compound  symmetry  case  method  remark  E_form [eV]
AgCu2Al  P4mm  neutral Cu vacancy (9-fold site), 32-atom cell, from the pure elements  LDA  doubtful: it includes the strain energy of another functional's geometry  1.17
ScAl₂N₃  Cm  neutral Al_Sc defect (site 2 of 2), 36-site supercell, all Δμ = 0 relative to the elemental phases  LDA  doubtful: it includes the strain energy of another functional's geometry  0.37
PbSnSSe  Pm  neutral Pb-on-Sn antisite (next to 3 Se), 32-atom cell, from the pure elements  PET-OMat-S (machine-learned potential)  doubtful: it includes the strain energy of another functional's geometry  -0.04
Pt2CuZn  P4/mmm  neutral Zn-on-Pt antisite, 32-atom cell, from the pure elements  PBEsol  -  -0.19